Crystal; Symmetry; Method; Lowest plasma frequency ωp along any direction [eV]; max. eigenvalue of the ωp tensor [eV]; ρ × λ [10⁻¹⁶ Ω m²]; Resistivity × electron MFP, best axis [10⁻¹⁶ Ω m²]; (ρλ)_max (worst axis) [10⁻¹⁶ Ω m²]; rms Fermi velocity [10⁵ m/s]
Mo₂PV; I4̄2m, #121; DFT (r2SCAN); 2.16; 2.32; 26.1; 24.9; 26.7; 2.34